{"compound": "In2V2Te5", "space_group": "P63/mmc, #194", "method": "r2SCAN+rVV10", "calculated minimum direct band gap [eV]": 0.77}